Computed values

PW91 run on HfPtSe4, atomically thin sheet finished: electron affinity = 4.7 eV
GGA-PBE run on ZrSnS4, atomically thin sheet, -1% biaxial strain in its plane finished: electron affinity = 6.3 eV
PBE0@PBE run on GeBi2Te4, atomically thin sheet (remark: doubtful) finished: electron affinity = 3.9 eV
r²SCAN run on CuInP2Se6 (CIPSe), atomically thin sheet, +2% uniaxial strain along a shortest lattice vector, other dimensions held finished: electron affinity = 4.4 eV
PBE+D3 run on GaSe, sheet finished: electron affinity = 3.8 eV
HSE06@PBE run on MoW3S2Se6, sheet (remark: doubtful) finished: electron affinity = 3.5 eV
GGA-PBE run on MoTe2 (molybdenum ditelluride), atomically thin sheet finished: electron affinity = 3.8 eV
HSE run on ScBCO, sheet, on the lattice of GaBCO (remark: doubtful) finished: electron affinity = 4.3 eV
GGA-PBEsol run on InS, sheet, +3.2% uniaxial strain in its plane, at right angles to a shortest lattice vector finished: electron affinity = 4.6 eV
GGA-PBE run on Mo2SSe3, atomically thin sheet, +3.2% uniaxial strain along a shortest lattice vector (remark: doubtful) finished: electron affinity = 4.0 eV
DFT-LDA run on W2Se3S, atomically thin sheet (remark: doubtful) finished: electron affinity = 3.9 eV
HSE run on Bi2Te2S, sheet, +3.6% uniaxial strain along a shortest lattice vector finished: electron affinity = 4.7 eV
DFT-LDA run on Pt3TeS2Se3, atomically thin sheet, -2% biaxial strain in its plane finished: electron affinity = 4.5 eV
DFT-LDA run on In2SbAsSe3Te3, atomically thin sheet, on the lattice of Ga2SbAsSe3Te3 (remark: doubtful) finished: electron affinity = 4.9 eV
DFT-LDA run on Cu2MnBr6, atomically thin sheet finished: electron affinity = 5.8 eV
HSEsol run on PtSe2 (platinum diselenide), atomically thin sheet, on the lattice of ZrSe2 finished: electron affinity = 4.4 eV